Compound; Symmetry; Functional; Mass per unit volume [g/cc]; Energy relative to competing phases [meV/atom]; Cohesive energy (E_coh) [eV atom⁻¹]; DOS at the Fermi level [per eV per atom]
V(SH)S; Pm, no. 6; r2SCAN; 3.00; 90; 3.98; 0.25